COOH adsorbed on the Mo(110) surface precovered with 3.6 × 10^14 PF3/cm² (1.12 nm² cell) was studied in rev-vdW-DF2, where its minimum adsorbate–surface O–Mo distance equals 2.17 Å, its minimum adsorbate–surface C–Mo distance equals 2.12 Å, its longest O-C bond length in the adsorbate equals 1.34 Å and its O–H bond distance in the adsorbate equals 0.98 Å.